Simulation summary

* ferroelectric orthorhombic hafnia, Lu-on-Hf substitution, charge 0, spin 1/2, about C1 symmetry, nucleus: Lu with 7 O at 2.13 to 2.43 Å, part of the defect, 4.66 Å from the atom with the most spin: HSE06 hybrid DFT (remark: a lower, rearranged state exists; the defect's images may have set the spin's place; the electron may be partly the host's own; the isotropic part lacks core polarization) principal ¹⁷⁵Lu hyperfine value (smallest in size) -10.4 MHz, principal ¹⁷⁵Lu hyperfine value (middle in size) -11.2 MHz, principal ¹⁷⁵Lu hyperfine value (largest in size) 16.3 MHz
* reaction Mo(CH2CHCH2)Cp(CO)2* + H* → MoCp(CO)2* + CH3CHCH2* on Mo(110) precovered with 4.6 H per nm², supercell area of 1.75 nm²: RPBE//rev-vdW-DF2 (remark: a bond is so stretched that an adsorbate may be little more than its pieces; an adsorbed state may be short-lived; a lower path, on which other bonds change too, may exist; the barrier may be too low, as DFT didn't follow the whole path; DFT didn't follow the whole path) activation barrier from the separately adsorbed reactants 1.04 eV
* indium gallium oxide (amorphous, 1 In per 5 Ga), O atom (of those within 4 Å) whose 1s level changes most at an O vacancy (charge 0): LAK ΔSCF on r²SCAN geometries (remark: not checked against measurements; a learned potential made the glass; some sites include a lasting rearrangement of the glass) core-level O 1s binding-energy shift (relative to its element's mean in the defect-free film, mean over 32 sites) -0.17 eV, core-level O 1s binding-energy shift (relative to its element's mean in the defect-free film, lowest of 32 sites) -1.39 eV, core-level O 1s binding-energy shift (relative to its element's mean in the defect-free film, highest of 32 sites) 1.03 eV, scatter (1σ) of the core-level O 1s binding-energy shift (over 32 sites) 0.59 eV, core-level O 1s binding-energy shift (relative to its element's mean in the defect-free film, mean over the 4 sites where it's bonded to 2 Ga) -1.09 eV, core-level O 1s binding-energy shift (relative to its element's mean in the defect-free film, mean over the 15 sites where it's bonded to 3 Ga) 0.13 eV
* amorphous Al2O3 sandwiched between TiN(001) electrodes with 5.2 additional O atoms/nm², N atom (bonded to 6 Ti at 2.10 to 2.17 Å; 3.0 Å from the defect's centre; 2.1 Å into the electrode from the electrode's outer plane) at O on N's site (4.3 Å into the electrode from the electrode's outer plane) in a stack: LAK ΔSCF on r²SCAN geometries (remark: atoms' shifts narrowly missed their lab check; one small model of the interface; the stack has a lower, rebuilt form) core-level N 1s binding-energy shift (relative to the same atom without the defect) 0.12 eV
* tetragonal STO (I4/mcm, #140), Au-on-Ti substitution, total spin moment of 1 μB in the 0 charge state and 0 μB in the -1 charge state: DD-r²SCAN (remark: one charge is never the lowest (negative U); depends on the cell's size; may include a distortion of the host itself) transition level above valence band (0/-1) 2.05 eV, transition level below conduction band (0/-1) 1.70 eV
* a shorted capacitor of wurtzite Al0.67Sc0.33N (0001) between Mo(110) electrodes, 8 cation planes thick, ordered alloy with zigzag chains of the rarer cation, bcc Mo strained to fit the film, abrupt single-domain model, with 1/3 N added for each outermost cation at its top interface, polarized toward the top interface, planes counted from the interface that the polarization points away from: r²SCAN+rVV10 (remark: not checked against measurements) density of states at the Fermi level in cation plane 1 0.039 per eV per cation, density of states at the Fermi level in cation plane 2 0.0041 per eV per cation, density of states at the Fermi level in cation plane 3 0.00053 per eV per cation, density of states at the Fermi level in cation plane 4 7.5e-05 per eV per cation, density of states at the Fermi level in cation plane 5 9.5e-05 per eV per cation, density of states at the Fermi level in cation plane 6 0.00056 per eV per cation
* Hf(NH3)Br4* dissociation into HfBr4* and NH3* on the Hf/N-terminated HfN(100) surface: r²SCAN+rVV10//rev-vdW-DF2 (remark: the same calculation in rev-vdW-DF2 missed its lab check; a stray imaginary mode, so a lower structure may lie near; no saddle was found on the path) energy of the proposed path's top above the adsorbed reactant 1.15 eV
* hafnon (hafnium orthosilicate), vanadium-on-Hf substitution, total spin moment of 2 μB in the -1 charge state and 3 μB in the -2 charge state: r2SCAN meta-GGA mass-weighted displacement ΔQ between the charge states (-1/-2) 2.41 amu^½ Å, largest displacement of an atom between the charge states (-1/-2) 0.28 Å
* diamond cubic Si (Fd-3m), Au on Si's site next to N on Si's site, in its lowest form at each charge: HSE06 hybrid DFT change in formation energy at a hydrostatic volume change of -1.5% (charge -1, Fermi level at the valence band top) -174 meV, change in formation energy at a hydrostatic volume change of +1.5% (charge -1, Fermi level at the valence band top) 157 meV, change in formation energy at -2% biaxial strain in the (001) plane in the most favourable orientation (charge -1, Fermi level at the valence band top) -524 meV, change in formation energy at +2% biaxial strain in the (001) plane in the most favourable orientation (charge -1, Fermi level at the valence band top) -30 meV, change in formation energy at -1% strain under uniaxial stress along [110] in the most favourable orientation (charge -1, Fermi level at the valence band top) -223 meV, change in formation energy at +1% strain under uniaxial stress along [110] in the most favourable orientation (charge -1, Fermi level at the valence band top) -18 meV
* the reaction C2H2* → CHC* + H* on Al-terminated D023-ZrAl3(110): harmonic transition-state theory on rev-vdW-DF2 (remark: this method missed its lab check on barriers) log10 of the forward rate constant in s⁻¹ (200 °C) -2.1, log10 of the forward rate constant in s⁻¹ (300 °C) 0.7, log10 of the forward rate constant in s⁻¹ (400 °C) 2.7, log10 of the backward rate constant in s⁻¹ (300 °C, per site at unit coverages) 6.3, log10 of the reaction probability per collision from the gas (300 °C) 0.0
* germanium monotelluride (R3m, #160), polar rhombohedral structure, in hydrostatic tension: r2SCAN meta-GGA triaxial modulus 3B (three times the bulk modulus) 81.0 GPa
* c-indium(III) oxide, Ga-N pair (Ga_{In}–N_{O}), charge +2, spin 1/2, on the In site with 6 O at a mean 2.19 Å, about C1 symmetry, nucleus: O with 1 Ga at 2.05 Å and 3 In at 2.16 to 2.20 Å, 2.92 Å from the atom with the most spin: HSE06 hybrid DFT isotropic ¹⁷O hyperfine coupling a -7.90 MHz, axial ¹⁷O hyperfine coupling b (A∥ = a + 2b) -3.33 MHz, quadrupole coupling eQVzz/h of ¹⁷O -1.61 MHz, field-gradient asymmetry η 0.89, net spin on the atom (in its Voronoi cell) 0.019 electrons, net s spin on the atom (in its PAW sphere) 0.001 electrons
* the gas-phase protolysis SiCl2(CH3)(N(CH3)2) + HCl → SiCl3N(CH3)2 + CH4: ωB97X-D3(BJ) reaction entropy at 298 K and 1 bar -8.5 J/(mol K), zero-point contribution to the reaction enthalpy 6.9 kJ/mol
* β-Si3N4(0001) with 6.0 NH2 and 6.0 NH per nm², band of the symmetric Si-N stretch of N bonded to Hf and two Si (mixed with the Si-N stretch of NH bonded to Hf and Si; one mode per cell) at the reacting site after the step N-H* + N-Hf(NH2)3* → (N)2Hf(NH2)2* + NH3 (earlier: HfCl4 binds at N-H and loses Cl as HCl, then NH3 replaces the grafted group's Cl with NH2, releasing HCl (three times)), 1.5 nm² cell: DFT (PBEsol) (remark: such values missed their lab check in r2SCAN+rVV10; the product may have lower forms) harmonic wavenumber 810 cm-1
* elementary step CHC(O)CC(O)O* + O* → CC(O)CC(O)O* + OH* on Ir(100): rev-vdW-DF2 C-H distance in the transition state (breaking bond) 1.39 Å, H-O distance in the transition state (forming bond) 1.27 Å, magnitude of the transition state's imaginary frequency (rigid slab) 1579 cm-1, net Bader charge on the adsorbate in the transition state -1.62 e, zero-point correction to the forward barrier -0.15 eV
* Ge–Se oxidation by H2O2(aq) in GeSe modeled as the GeH2(OH)-SeGeH3 cluster, explicit solvation by 3 extra waters, 1 molar etchant, oxidation in more than one elementary step: ωB97M-V/C-PCM//B3LYP-D4 (remark: this method missed its lab check; the change with temperature is unreliable; B3LYP-D4 and ωB97M-V disagree, so the saddle may be misplaced; probably too high, as this functional overestimates saddles with a long O-O bond) log10 of the Eyring rate per bond in s⁻¹ (80 °C, 1 mol/L of etchant) -9.7
* Al(CH3)2Cl adsorbed on Al-terminated γ-TiAl(110) precovered with 3.7 CH3CH(CH3)O per nm², supercell area of 1.37 nm²: RPBE//rev-vdW-DF2 (remark: the same calculation in rev-vdW-DF2 missed its lab check on clean surfaces; an adsorbed state may be short-lived; the search may have missed a lower arrangement of the layer) adsorption energy (negative if bound) 0.42 eV
* SiH2I2* dissociation into SiH2I* and I* on Si-terminated NiSi2(111) with 7.8 preadsorbed Cl atoms per nm², supercell area of 1.15 nm²: harmonic transition-state theory on RPBE//rev-vdW-DF2 (remark: the barrier may be too high, as the path starts above the reactants' lowest state; the surface itself rearranges; the layer rearranges into a higher form than its reference, and a lower one may exist; the reactant is unbound in this method, so this means little) log10 of the forward rate constant in s⁻¹ (200 °C) -33.1, log10 of the forward rate constant in s⁻¹ (300 °C) -25.3, log10 of the forward rate constant in s⁻¹ (400 °C) -19.8
* nitrogen-vacancy–fluorine complex near the interface of Si3N4-capped polar Al0.25Ga0.75N, site in Al0.25Ga0.75N, distance to interface 1 = 3.9 Å, Al0.25Ga0.75N(0001) metal face next to Si3N4: HSE06 hybrid DFT (remark: one site in one model; not checked against measurements) binding energy (positive if bound) relative to a free F atom (charge +2 before and after) 6.20 eV, binding energy (positive if bound) relative to a free F atom (charge +1 before and after) 3.93 eV, binding energy (positive if bound) relative to a free F atom (charge 0 before and after) 4.48 eV, binding energy (positive if bound) relative to a free F atom (Fermi level at the VBM of Al0.25Ga0.75N) 5.51 eV, binding energy (positive if bound) relative to a free F atom (Fermi level at mid-gap of Al0.25Ga0.75N) 4.93 eV, binding energy (positive if bound) relative to a free F atom (Fermi level at the CBM of Al0.25Ga0.75N) 4.04 eV
* reaction 1/2 [CoCl2]2(g) + 1/3 B2H6(g) → Co(s) + 2/3 BCl3(g) + H2(g): ωB97M-V with measured sublimation enthalpies (remark: this method missed its lab check) reaction enthalpy at 298 K -1.23 eV
* reaction Rh(C2H4)2(acac)* → Rh(CH3C(O)CHC(CH2)O)(C2H4)2* + H* on Rh(111) precovered with 11.4 Al per nm², 1.57 nm² cell, acac: acetylacetonate: harmonic transition-state theory on r²SCAN+rVV10//rev-vdW-DF2 (remark: the same calculation in rev-vdW-DF2 missed its lab check on clean surfaces' barriers; the surface itself rearranges; it may split as it lands; the layer has a lower arrangement that the search missed; the barrier may be far too high, as the path may not begin at the reactant's lowest pose; the search may have missed a lower arrangement of the layer; the slab's lower magnetic state isn't used; may be too fast, as any rise to the separated fragments isn't counted) log10 of the forward rate constant in s⁻¹ (200 °C) -7.1, log10 of the forward rate constant in s⁻¹ (300 °C) -3.3, log10 of the forward rate constant in s⁻¹ (400 °C) -0.7
* amorphous Ga-Zn oxide (Ga:Zn = 1:2), Zn atom (bonded to 4 O at 1.89 to 2.06 Å), defect-free, quenched sample 3: HSE06 on r²SCAN geometries (remark: such values missed their lab check; a learned potential made the glass) quadrupole coupling C_Q of ⁶⁷Zn -23.5 MHz
* fluorinated monoclinic ZrO2(-111), with 18.0 F per nm², ligand transfer F* + CCl4 → Cl* + CFCl3, which hands Cl to a top Zr atom (originally bonded to 5 F and 3 O), 1.33 nm² cell: r²SCAN+rVV10 (remark: the saddle may be that of another motion; the starting site has a lower form; the surface is metastable, as it has a lower form) zero-point correction to the activation barrier (from the adsorbed state) 0.01 eV, zero-point correction to the transition-state energy (relative to the separated reactants) 0.03 eV
* hydroxylated (001) surface of anatase TiO2 with 4.7 terminal OH groups per nm², N atom (bonded to 2 C) of intact adsorbed 1,2,4-triazole, at a coverage of 0.78/nm²: r²SCAN ΔSCF on r²SCAN+rVV10 geometries (remark: not checked against measurements; the real surface's full reconstruction is left out) core-level N 1s binding-energy shift (relative to N bonded to 2 C in gaseous triazole) -0.31 eV, initial-state part of the N 1s shift (relative to N bonded to 2 C in gaseous triazole) 0.97 eV, final-state (screening) part of the N 1s shift (relative to N bonded to 2 C in gaseous triazole) -1.28 eV